First-principles data

manganese iron cobalt silicide (Mn2FeCo3Si6) in #12 by PET-OMat-S (machine-learned potential) => GH 97.85 GPa, polycrystalline Young's modulus (Hill) 256.3 GPa, maximum phonon frequency at Γ (simulation cell) 390.2 1/cm, formation energy referenced to the P4/mmm phases of MnCoSi2 and FeCoSi2 -9.242 meV per atom, Poisson's ratio from the Hill-averaged bulk and shear moduli 0.310, isotropic aggregate VP 7.323 km/s
Ag2GaBSeS3 in #1 by PET-OMAD-S (machine-learned potential) => GH 22.50 GPa, polycrystalline Young's modulus (Hill) 60.96 GPa, maximum phonon frequency at Γ (simulation cell) 616.4 1/cm, formation energy referenced to the I-4 phases of Ag2GaBS4 and Ag2GaBSe4 1.282 meV per atom, Poisson's ratio from the Hill-averaged bulk and shear moduli 0.354, isotropic aggregate VP 4.394 km/s
Ga2Al4P3Sb3 in #156 by PBEsol => GH 32.82 GPa, polycrystalline Young's modulus (Hill) 83.98 GPa, elastic stiffness c11 107.3 GPa, elastic stiffness c12 43.08 GPa, elastic stiffness c13 32.78 GPa, elastic stiffness c33 140.8 GPa
tin indium selenide (SnIn4Se7) in #164 by rVV10 => GH 15.90 GPa, polycrystalline Young's modulus (Hill) 42.06 GPa, elastic stiffness c11 79.92 GPa, elastic stiffness c12 36.39 GPa, elastic stiffness c13 24.28 GPa, elastic stiffness c33 45.56 GPa
CuAgGa2O4 in P2/m by PET-OMAD-S (machine-learned potential) => GH 48.42 GPa, polycrystalline Young's modulus (Hill) 131.5 GPa, maximum phonon frequency at Γ (simulation cell) 664.2 1/cm, formation energy referenced to the R-3m phases of CuGaO2 and AgGaO2 14.46 meV per atom, Poisson's ratio from the Hill-averaged bulk and shear moduli 0.358, isotropic aggregate VP 5.671 km/s
Pd-Pt-Sn compound Pd2PtSn in #123 by MACE-MPA-0 (machine-learned potential) => GH 55.81 GPa, polycrystalline Young's modulus (Hill) 150.3 GPa, elastic stiffness c11 222.1 GPa, elastic stiffness c12 138.2 GPa, elastic stiffness c13 133.9 GPa, elastic stiffness c33 216.0 GPa
yttrium scandium indium nitride (YSc2InN4) in #25 by SevenNet-0 (machine-learned potential) => GH 89.82 GPa, polycrystalline Young's modulus (Hill) 230.7 GPa, Poisson's ratio from the Hill-averaged bulk and shear moduli 0.284, isotropic aggregate VP 7.235 km/s, polycrystalline shear wave velocity 3.973 km/s, θD^el 564.3 K
Sc-Rh-Au compound ScRhAu2 in #123 by PET-MAD-S 1.6 (machine-learned potential) => GH 49.36 GPa, polycrystalline Young's modulus (Hill) 132.3 GPa, elastic stiffness c11 185.4 GPa, elastic stiffness c12 103.3 GPa, elastic stiffness c13 118.2 GPa, elastic stiffness c33 192.3 GPa
Ga2Al3P2Bi3 in #160 by PET-MAD-S 1.6 (machine-learned potential) => GH 30.44 GPa, polycrystalline Young's modulus (Hill) 77.02 GPa, elastic stiffness c11 97.23 GPa, elastic stiffness c12 33.45 GPa, elastic stiffness c13 28.97 GPa, elastic stiffness c33 115.2 GPa
cadmium vanadium oxide (CdVO3) in #63 by HSE06 => GH 25.79 GPa, polycrystalline Young's modulus (Hill) 71.74 GPa, highest spin moment of any atom 0.787 Bohr magnetons, Poisson's ratio from the Hill-averaged bulk and shear moduli 0.391, isotropic aggregate VP 5.744 km/s, polycrystalline shear wave velocity 2.433 km/s
MgCd2Zn2O5 in R3m by PET-MAD-S 1.6 (machine-learned potential) => GH 29.07 GPa, polycrystalline Young's modulus (Hill) 80.72 GPa, elastic stiffness c11 156.4 GPa, elastic stiffness c12 100.0 GPa, elastic stiffness c13 90.40 GPa, elastic stiffness c33 219.2 GPa
Ca-Mg-Au compound CaMgAu2 in #123 by PET-OMat-S (machine-learned potential) => GH 21.65 GPa, polycrystalline Young's modulus (Hill) 58.06 GPa, elastic stiffness c11 74.51 GPa, elastic stiffness c12 53.45 GPa, elastic stiffness c13 49.43 GPa, elastic stiffness c33 97.47 GPa
indium tantalum selenide (InTaSe4) in #13 by SevenNet-l3i5 (machine-learned potential) => GH 7.20 GPa, polycrystalline Young's modulus (Hill) 20.33 GPa, Poisson's ratio from the Hill-averaged bulk and shear moduli 0.412, isotropic aggregate VP 2.698 km/s, polycrystalline shear wave velocity 1.044 km/s, θD^el 119.5 K
RbBiSe2 in R-3m by PBEsol => GH 19.83 GPa, polycrystalline Young's modulus (Hill) 50.11 GPa, elastic stiffness c11 64.37 GPa, elastic stiffness c12 17.92 GPa, elastic stiffness c13 23.81 GPa
chromium zirconium arsenide (CrZrAs2) in #164 by SevenNet-0 (machine-learned potential) => GH 47.40 GPa, polycrystalline Young's modulus (Hill) 125.2 GPa, elastic stiffness c11 145.8 GPa, elastic stiffness c12 84.26 GPa, elastic stiffness c13 105.1 GPa, elastic stiffness c33 192.3 GPa
Ga4AlP5 in I-4 by PET-OMAD-S (machine-learned potential) => GH 44.38 GPa, polycrystalline Young's modulus (Hill) 112.2 GPa, elastic stiffness c11 129.3 GPa, elastic stiffness c12 49.17 GPa, elastic stiffness c13 59.44 GPa, elastic stiffness c33 119.3 GPa
Pb6S5Te in C2/m by PBEsol => GH 29.47 GPa, polycrystalline Young's modulus (Hill) 75.12 GPa, Poisson's ratio from the Hill-averaged bulk and shear moduli 0.274, isotropic aggregate VP 3.474 km/s, polycrystalline shear wave velocity 1.937 km/s
Sc-Ti-Mn compound ScTiMn4 in #216 by PET-OMat-S (machine-learned potential) => GH 29.53 GPa, polycrystalline Young's modulus (Hill) 83.61 GPa, elastic stiffness c11 205.5 GPa, elastic stiffness c12 145.7 GPa, elastic stiffness c44 29.27 GPa, Poisson's ratio from the Hill-averaged bulk and shear moduli 0.416
barium magnesium zinc selenide (BaMgZnSe3) in #63 by PET-OMat-S (machine-learned potential) => GH 16.46 GPa, polycrystalline Young's modulus (Hill) 42.97 GPa, maximum phonon frequency at Γ (simulation cell) 249.1 1/cm, Poisson's ratio from the Hill-averaged bulk and shear moduli 0.305, isotropic aggregate VP 3.445 km/s, polycrystalline shear wave velocity 1.823 km/s
Mg2CdHgS2Se2 in Pmm2 by PET-OMAD-S (machine-learned potential) => GH 14.65 GPa, polycrystalline Young's modulus (Hill) 40.20 GPa, maximum phonon frequency at Γ (simulation cell) 336.4 1/cm, formation energy referenced to the Pmm2 phases of Cd3HgS2Se2 and Mg3HgS2Se2 0.743 meV per atom, Poisson's ratio from the Hill-averaged bulk and shear moduli 0.372, isotropic aggregate VP 3.882 km/s
Ba-Cu-In compound Ba2Cu2In in #71 by PET-OMat-S (machine-learned potential) (remark: doubtful: it relaxed to a cell whose proportions differ from the given one's by over 8%) => GH 11.86 GPa, polycrystalline Young's modulus (Hill) 31.02 GPa, Poisson's ratio from the Hill-averaged bulk and shear moduli 0.307, isotropic aggregate VP 2.696 km/s, polycrystalline shear wave velocity 1.422 km/s, θD^el 153.6 K
In3Ga3As4Sb2 in P3m1 by PET-MAD-S 1.6 (machine-learned potential) => GH 27.83 GPa, polycrystalline Young's modulus (Hill) 71.19 GPa, elastic stiffness c11 92.98 GPa, elastic stiffness c12 34.42 GPa, elastic stiffness c13 29.61 GPa, elastic stiffness c33 110.2 GPa
fcc Cu by PET-OMAD-S (machine-learned potential) => GH 51.65 GPa, polycrystalline Young's modulus (Hill) 139.2 GPa, elastic stiffness c11 185.3 GPa, elastic stiffness c12 135.5 GPa, elastic stiffness c44 83.77 GPa, Poisson's ratio from the Hill-averaged bulk and shear moduli 0.347; vs experiment: shear modulus = 48 GPa (bulk), Young's modulus = 117 GPa (bulk material), C11 = 176.2 GPa (fcc), C12 = 122.5 GPa (fcc, single crystal, listed beside 0 K calculations), C44 = 75 GPa (cubic, single crystal, 298 K), Poisson's ratio = 0.35 (annealed)
MgHgS2 in P-4m2 by PET-OMat-S (machine-learned potential) => GH 17.53 GPa, polycrystalline Young's modulus (Hill) 47.31 GPa, elastic stiffness c11 82.50 GPa, elastic stiffness c12 31.09 GPa, elastic stiffness c13 45.54 GPa, elastic stiffness c33 61.70 GPa
V-Ir-Au compound V6IrAu in #200 by MACE-MPA-0 (machine-learned potential) => GH 80.02 GPa, polycrystalline Young's modulus (Hill) 210.2 GPa, elastic stiffness c11 312.8 GPa, elastic stiffness c12 125.5 GPa, elastic stiffness c44 72.02 GPa, Poisson's ratio from the Hill-averaged bulk and shear moduli 0.314
TiGe3C4 in #160 by PET-OMat-S (machine-learned potential) => GH 93.69 GPa, polycrystalline Young's modulus (Hill) 234.8 GPa, elastic stiffness c11 325.7 GPa, elastic stiffness c12 83.23 GPa, elastic stiffness c13 66.26 GPa, elastic stiffness c33 343.3 GPa
Sc3In2Al in P4/mmm by MACE-MPA-0 (machine-learned potential) => GH 38.92 GPa, polycrystalline Young's modulus (Hill) 97.40 GPa, elastic stiffness c11 108.8 GPa, elastic stiffness c12 27.85 GPa, elastic stiffness c13 55.28 GPa, elastic stiffness c33 94.66 GPa
zinc mercury titanium oxide (ZnHgTi2O6) in #146 by MACE-MPA-0 (machine-learned potential) => GH 27.68 GPa, polycrystalline Young's modulus (Hill) 78.13 GPa, maximum phonon frequency at Γ (simulation cell) 660.5 1/cm, Poisson's ratio from the Hill-averaged bulk and shear moduli 0.412, isotropic aggregate VP 5.312 km/s, polycrystalline shear wave velocity 2.059 km/s
KSbF6 in #225 by PBEsol => GH 5.47 GPa, polycrystalline Young's modulus (Hill) 14.74 GPa, elastic stiffness c11 42.14 GPa, elastic stiffness c12 2.97 GPa, elastic stiffness c44 1.42 GPa
Ga4B2N4AsP in #8 by PET-MAD-S 1.6+D3(BJ) (machine-learned potential) => GH 111.2 GPa, polycrystalline Young's modulus (Hill) 275.5 GPa, maximum phonon frequency at Γ (simulation cell) 832.9 1/cm, formation energy referenced to the Imm2 phases of Ga2BN2P and Ga2BN2As 1.956 meV per atom, Poisson's ratio from the Hill-averaged bulk and shear moduli 0.239, Vickers hardness (empirical model) 16.80 GPa
magnesium zinc oxide (Mg6ZnO7) in #139 by PET-OMAD-S (machine-learned potential) => GH 118.5 GPa, polycrystalline Young's modulus (Hill) 287.8 GPa, elastic stiffness c11 340.1 GPa, elastic stiffness c12 55.66 GPa, elastic stiffness c13 107.2 GPa, elastic stiffness c33 291.6 GPa
Cs2MgI3Cl in #71 by PBEsol => GH 5.71 GPa, polycrystalline Young's modulus (Hill) 15.27 GPa, maximum phonon frequency at Γ (simulation cell) 212.0 1/cm, formation energy referenced to the I4/mmm phases of Cs2MgCl4 and Cs2MgI4 2.314 meV per atom, Poisson's ratio from the Hill-averaged bulk and shear moduli 0.338, isotropic aggregate VP 2.361 km/s